Y4Pt7Ga6 (Im-3m) | r2SCAN meta-GGA | shear modulus 80 GPa | Young's modulus 200 GPa
Na2GeOSe2 (Cmc2_1) | r²SCANh | energy of formation -1.26 eV/atom
FeCoP (Pnma) | r2SCAN meta-GGA | computed band gap 0.00 eV
NaCuMn2O6 (Cmcm) | r²SCAN+rVV10 | volume 11.7 Å³/atom
ordered Cs0.5Rb1.5S (P-4m2) | HSE06, on r²SCAN's cells | HSE06 gap's slope with pressure 128.6 meV per GPa
RbIr2O6 (Fd-3m) | DFT (PBE) | volume 14.6 Å³/atom
vanadium tetrafluoride (VF4) (P2_1/c) | r²SCAN+U+rVV10 fit to orders, Monte Carlo | Néel temperature by the fit to orders 10 K
BaHgS2 (Pmc2_1) | r2SCAN meta-GGA | density 5.87 g/cm³ | energy above competing phases -31 meV/atom | cohesive energy 3.49 eV/atom; vs expt.: density = 5.92 g/cm³ (measured density)